Simulation summary

Formula; System; Functional; Remark; Log10 of the equilibrium fractional coverage by the intact molecule, ignoring reactions (250 °C)
amorphous Al2O3 with 7.2 OH per nm²; "H2 adsorbed on a full inhibitor layer of HCOOH (bound by HCOOH + OH* → CHO2* + H2O; 4.5 per nm²), 1.11 nm² cell, gas at 10 Pa"; transition-state theory on optB88-vdW//r2SCAN+rVV10; "r2SCAN+rVV10 missed its lab check on layers' densities and losses; one patch of a glass that a learned potential made; the slab has a lower form"; -7.4
pristine Ru(0001); "isopropoxodimethylaluminium adsorbed on a full inhibitor layer of butanethiol (bound by BuSH → C4H9S* + ½ H2; 5.7 per nm²), 1.57 nm² cell, gas at 10 Pa"; transition-state theory on rev-vdW-DF2//r2SCAN+rVV10; "not checked against measurements; with estimated vibrations"; -10.7
amorphous HfO₂ with 6.7 OH/nm²; phenylphosphonic acid adsorbed, 1.19 nm² cell, gas at 10 Pa; transition-state theory on ωB97M-V//r2SCAN+rVV10; "not checked against measurements; one patch of a glass that a learned potential made"; 0.0
amorphous Si3N4 with 4.3 NH2 and 4.3 NH per nm²; "(2,4-dimethylpentadienyl)(ethylcyclopentadienyl)ruthenium adsorbed on a full inhibitor layer of acetic acid (bound by AcOH + NH2* → C2H3O2* + NH3; 4.3 per nm²), less one molecule per cell,, 1.16 nm² cell, gas at 10 Pa"; transition-state theory on rev-vdW-DF2//r2SCAN+rVV10; "not checked against measurements; one patch of a glass that a learned potential made; the slab has a lower form; with estimated vibrations"; -7.1